DFT results

When Cd₄Mg₄S₄SeTe₃ in I4/mmm is calculated with PET-MAD-S 1.6 (machine-learned potential) (remark: doubtful: the cell and its end members may not have kept one structure), the ΔH_mix relative to MgCdSSe (P4/mmm) and MgCdSTe (P4/mmm) is 7.108 meV per atom.